Computed values

Formula, Symmetry, Functional, Shear modulus G [GPa], Young modulus [GPa]
orthorhombic Sr2LaO3, "Immm, no. 71", DFT (r2SCAN), 60, 152